Calculations on SeMoO6 (Amm2) with rev-vdW-DF2 yield a volume of 13.0 Å³/atom.

With PBEsol+U, we obtain for NaMnO2 (P-1) a mean electron effective mass of 1.48 m_e.

Calculations on Ta3SbO10 (P4mm) (P = 3 GPa) with PET-MAD-S 1.6 (machine-learned potential) yield a volume of 18.1 Å³/atom.

Calculations on a nanosheet of ordered Bi2Se0.5Te2.5 (uniaxially strained in-plane by +3.6%, normal to a shortest lattice vector) with HSE06@PBE yield a theoretical smallest direct gap of 1.554 eV.

Calculations on rocksalt strontium selenide (Fm-3m) with r2SCAN yield a melting point of 2468 K. Measurements on it find a melting point of 1873 K (phase diagram).

Calculations on LaBaAgTeO6 (F-43m) with SevenNet-l3i5 (machine-learned potential) yield a volume of 15.0 Å³/atom.

With PET-OMat-S (machine-learned potential), we obtain for AlNb4C3 (P63/mmc) (-0.75% axial strain in the [1-100] direction) a volume of 13.1 Å³/atom.

With PBE, we obtain for WTiO5 (Amm2) (-1.2% (001) biaxial strain) an energy relative to the unstrained cell of 6.378 meV/atom and a mean in-plane stress, positive in tension of -6.141 GPa.

Calculations on rock-salt VC (Fm-3m) (at 10 GPa) with GFN1-xTB (tight binding) (remark: without LO-TO splitting) yield a highest zone-center phonon frequency of 473 cm-1.

With PBEsol, we obtain for AlFeLa2O6 (P4/mmm) (P = 4 GPa) a lattice constant a of 3.754 Å, a lattice constant c of 7.562 Å, a density of 7.113 g/cm³, a mean distance to the nearest neighbour of 2.029 Å, a shortest distance from Al to its first shell of neighbours of 1.864 Å and a longest distance from Al to its first shell of neighbours of 1.877 Å.

Calculations on BeCd3S2Se2 (Cmm2) with PBEsol (remark: doubtful) yield a static dielectric constant of 10.1.

Calculations on Ge3N2P2 (Pm) with PBE yield a formation energy of 0.20 eV/atom.

Calculations on tetramanganese nitride (Pm-3m) with PET-OMat-S (machine-learned potential) yield a bulk modulus of 193 GPa.

Calculations on GeSSe (P3m1) with PBE+D3(BJ) yield a formation energy of -0.26 eV/atom.

With HSE06@PBE, we obtain for NbTaNa2O6 (R-3) (-3% strain along [0001], no Poisson relaxation) a theoretical band gap of 4.18 eV.

With vdW-DF-cx, we obtain for SnAl4 (I4/mmm) (remark: doubtful: it includes the strain energy of another functional's geometry) a formation energy of 0.08 eV/atom.